Calculated properties

Compound	Theory	ZFS parameter D [MHz]	Transverse anisotropy parameter E [MHz]	Isotropic hyperfine coupling of ¹³C at C1 [MHz]	Anisotropic component b of the hyperfine interaction with ¹³C at C1 [MHz]
NV defect (q = −1) in 3C-SiC with one C atom in a back position and strain components of −0.8%, −0.8% and 0%	VASP (PBE)	2126	397	45.0	28.4
singly positively charged ClV defect in cubic SiC with C on a back site at a strain of (+0.8%, −0.6%, 0%)	VASP (HSE06)	2490	562	57.7	31.3